RPBE//r2SCAN+rVV10 predicts that the reaction O-HfCl3* + OH → O-HfCl2(OH)* + Cl (ligand's substitution by a radical; following O-H* + HfCl4 → O-HfCl3* + HCl; the grafted Hf is bonded to one O and one OH of the surface) on α-cristobalite SiO₂(101) with 4.9 Q3 silanols (single Si-OH) per nm² (1.63 nm² cell) (remark: not checked against measurements; a lower path may exist; the saddle may be that of another motion) has a saddle-point energy relative to the separated reactants of -0.55 eV and a reverse barrier from the adsorbed products of -0.03 eV.